First-principles data

[r2SCAN] Cl₈Mn₃Na₂ (R3̄m, no. 166): calculated band-gap energy = 3.22 eV